First-principles data

When a 2D form of monoclinic AgCuS$_6$ (silver copper sulfide) (C2/m, #12) (1 monolayer) is calculated with r²SCAN+D4, the density of states within about 0.2 eV of the Fermi energy is 0.339 states/eV per atom. We ran HSE06 on the (110) face of tetragonal Hf-Nb-Ga compound Hf$_2$NbGa (P4/mmm, #123) (7.3-Å-thick slab) (remark: doubtful: it includes the strain energy of another functional's geometry) and found that its specific surface energy is 1.92 J/m². We ran r²SCAN on the (001) face of tetragonal Mg-La compound Mg$_4$La$_3$ (I4/mmm, #139) (16.5-Å-thick slab) and found that its specific surface energy is 0.85 J/m². We ran PBEsol on the (001) surface of VB (Pnma) (4.3 Å film) and found that its workfunction is 4.27 eV. When monoclinic VH$_4$O$_2$I$_2$ (C2/m, #12) is calculated with MS-B86bl (remark: doubtful), the m$_e$* is 1.44 mₑ. When the Te$_\text{In}$ defect in thortveitite-type In$_2$Ge$_2$O$_7$ (1/8 substitution) is calculated with r²SCAN, the length of lattice vector a is 6.783 Å, the b-axis length is 8.830 Å, the length of lattice vector c is 4.915 Å, the mean dopant-site bond length (CN = 6) is 2.220 Å and the relative change in volume per atom is 1.049 %. When the Cr$_\text{W}$ defect (site 4 of 4) in trigonal W$_2$SSe$_3$ (P3m1, #156) (1/12 substitution) is calculated with r²SCAN+rVV10, the substitution energy is 0.63 eV. When BaCaPt3Cu (R3m) is calculated with PBEsol, the bulk modulus K is 116 GPa. When the (100) face of tetragonal Y-Rh-Au compound YRhAu$_2$ (I$\bar{4}$m2, #119) (6.2-Å-thick slab) is calculated with HSE06 (remark: doubtful: it includes the strain energy of another functional's geometry), the specific surface energy is 1.39 J/m². We ran r²SCAN on rhombohedral Mn-Fe-Pd-Ni compound Mn$_2$FePd$_3$Ni$_3$ (R32, #155) (remark: not the ground state) and found that its density of states within about 0.4 eV of the Fermi energy is 0.700 states/eV per atom, its spin polarization near the Fermi level is -55.27 %, its maximum spin magnetic moment on a single atom is 3.878 Bohr magnetons and its FePdNi–MnPdNi mixing energy (P$\bar{6}$m2 endmembers as reference) is 3.184 meV/atom. We ran r²SCAN+D4 on the (100) face of tetragonal CaCs$_2$Cl$_2$I$_2$ (I4/mmm, #139) (13.5-Å-thick slab) and found that its EA is 1.02 eV. We ran PBEsol on Ti3Cu2Al4 (C2/m) and found that its density of states within about 0.2 eV of the Fermi energy is 0.624 states/eV per atom.